trigonal Pb2GeTeSe2 (P3m1) by the RPA on a reaction (on r2SCAN's orbitals) => energy to give off solid Se by the RPA 0.17 eV per Se atom
Cu2CdSnSe3S (Cm) by the RPA on a reaction (on r2SCAN's orbitals) => energy to give off solid Se by the RPA 0.70 eV per Se atom
orthorhombic CuGaSeS (I2_12_12_1) by the RPA on a reaction (on r2SCAN's orbitals) => energy to give off solid Se by the RPA 1.07 eV per Se atom